We ran DFT-r2SCAN on Ag2BiSnSe4 [R3m] and found that its E_f is -0.26 eV/atom.